compound & system & method & remark & result \\
\hline
aqueous cleavage of the Zn-O bond of Zn(OH)(H2O)2-OIn(OH)2(H2O) (a cluster model of an oxide of In, Ga, Zn or Sn, such as IGZO or ITO) by acid hydrolysis with H3O⁺ & 3 additional explicit water molecules, 1 M etchant, hydrolysis & ωB97M-V/SMD//B3LYP-D4 & this method missed its lab check; includes the metal's uptake of water; the metal may hold too few waters; forms with a further bridge, which can be much lower, were left out & Gibbs energy of the activated complex for zinc–oxygen bond rupture minus that of the isolated reactants at 25 °C -29.9 kJ/mol \\
oxidation of the Ge–H bond in the germanium cluster model Ge(GeH$_3$)$_2$(OH)-H by HO$_2$⁻ in water & concerted oxidation with 3 additional explicit waters, etchant concentration 1 mol L⁻¹ & ωB97M-V/SMD//B3LYP-D4 & this method missed its lab check; probably too high, as this functional overestimates saddles with a long O-O bond & ΔG$_{TS}$ relative to separated reactants, Ge-O formation, H-O formation, Ge-H scission, O-O scission and H transfer, 25 °C 116.3 kJ/mol \\
Ga–O bond-breaking reaction between the Ga silicate model cluster [Ga(OH)$_3$-OSi(OH)$_3$]⁻ and OH⁻ in aqueous medium & 3 additional explicit water molecules, 1 M etchant, hydrolysis & LC-ωPBE-D3(BJ)/SMD//B3LYP-D4 & this method missed its lab check; continuum solvation is poor at so high a charge; includes the metal's uptake of water; the metal may hold too few waters; forms with a further bridge, which can be much lower, were left out & Gibbs energy of the activated complex for gallium–oxygen bond rupture minus that of the isolated reactants at 25 °C 33.4 kJ/mol \\
aqueous cleavage of the In-O bond of In(OH)2(H2O)-OZn(OH)(H2O)2 (a cluster model of an oxide of In, Ga, Zn or Sn, such as IGZO or ITO) by water & pure-water hydrolysis, 3 explicit water molecules added & ωB97M-V/SMD//B3LYP-D4 & this method missed its lab check; includes the metal's uptake of water; the metal may hold too few waters; forms with a further bridge, which can be much lower, were left out & Gibbs energy of the activated complex for indium–oxygen bond rupture minus that of the isolated reactants at 25 °C 20.0 kJ/mol; G(product complex) − G(separated reactants) at 25 °C 1.6 kJ/mol \\
Ge–Ge bond oxidation in Ge(GeH$_3$)$_2$(OH)-GeH$_3$ (a germanium cluster model) by H$_2$O$_2$ in aqueous solution & concerted oxidation with 3 additional explicit waters, etchant concentration 1 mol L⁻¹ & PBE0-D3(BJ)/SMD//B3LYP-D4 & this method missed its lab check & ΔG‡ relative to separated reactants for 2 Ge-O bonds forming, Ge-Ge bond breaking and O-O bond breaking, 25 °C 143.2 kJ/mol \\
splitting of the Si–Cl bond in Si(SiH$_3$)$_3$–Cl (a cluster mimicking Si after halogen-based etching) by molecular water under aqueous conditions & 1 extra explicit H2O, pure water with no added etchant, direct, adduct-free & ωB97M-V/C-PCM//B3LYP-D4 & this method missed its lab check; no saddle was found, so a constrained structure stands in for it & Gibbs free energy of the transition state (Si–O formation, Si–Cl cleavage and H transfer) relative to the separated reactants at 25 °C 82.7 kJ/mol \\
aqueous cleavage of the Si-H bond of Si(OSiH3)(SiH3)2-H (a cluster model of silicon's native oxide) by acid hydrolysis with H3O⁺ & 3 additional explicit water molecules, 1 M etchant, direct pathway without adduct formation & ωB97M-V/SMD//B3LYP-D4 & this method missed its lab check; a structure keeps a stray imaginary mode; probably too high, as the hydronium must stay beside the bond & free energy barrier measured from the isolated reactants at 25 °C for forming Si–O and breaking Si–H with 3 H transfers 128.5 kJ/mol \\
hydrolytic Hf–N bond cleavage with H$_3$O⁺ in acidic aqueous solution (oxidised hafnium nitride surface modelled as a Hf(OH)$_3$-NHHf(OH)$_3$ cluster) & 3 additional explicit water molecules, 1 M etchant, hydrolysis & r²SCAN-D4/SMD//B3LYP-D4 & this method missed its lab check; the vibrations don't confirm a saddle; includes the metal's uptake of water; the metal may hold too few waters; forms with a further bridge, which can be much lower, were left out & Gibbs energy of the activated complex for hafnium–nitrogen bond rupture minus that of the isolated reactants at 25 °C -133.3 kJ/mol \\
aqueous oxidation of the Ge-Ge bond of GeH-Ge at a corner of a ten-atom cage cut from germanium and capped with H, as on a (111) face (a cluster model of germanium) by H2O2 & concerted oxidation with 3 additional explicit waters, etchant concentration 1 mol L⁻¹ & ωB97M-V/C-PCM//B3LYP-D4 & this method missed its lab check; probably too high, as this functional overestimates saddles with a long O-O bond & Gibbs free energy of activation from the separated reactants, 2 × Ge–O formed, Ge–Ge and O–O broken, 4 H transferred, T = 25 °C 179.2 kJ/mol \\